Si(001)-(2×1) with SB steps having rebonded edges and Cl passivation away from the reaction site, reaction H* + H* → H2(g) (recombinative desorption) at two neighbouring rebonded atoms at a step's foot (Si-H and Ge-H), in-plane supercell area 4.73 nm²; HSE06-D3(BJ)//r2SCAN+rVV10 (remark: r2SCAN+rVV10 missed its lab check on barriers); ΔE‡ 2.00 eV; reverse activation energy from the adsorbed products 0.03 eV; max(E<sub>j</sub> − E<sub>i</sub>) over all states i and later states j of the reaction path, including the desorbed state 2.05 eV
SiO<sub>2</sub> film on the Si(111) substrate, Si atom (bonded to 4 O at 1.59 to 1.64 Å; 4.0 Å from the defect's centre; 2.2 Å into the amorphous SiO2 from the interface) at an O dangling bond (backed by one Si) (charge 0; spin moment 1 μB; 4.2 Å into the amorphous SiO2 from the interface) in a stack; HSE06 (remark: one small model of the interface; atoms move off their sites; the defect has rebonded away from its first site); ground-state intrinsic atomic orbital (IAO) charge on the silicon atom 1.84 e